reaction Hhfac* → hfac* + H* on Rh(211), Hhfac: hexafluoroacetylacetone (enol), hfac: hexafluoroacetylacetonate by rev-vdW-DF2 => transition-state O–H bond length for the bond being broken 1.45 angstrom, imaginary frequency of the transition state (magnitude, rigid slab) 975 1/cm, total net Bader charge of the adsorbed species in the TS geometry -0.88 e, zero-point energy contribution to the forward activation barrier -0.22 eV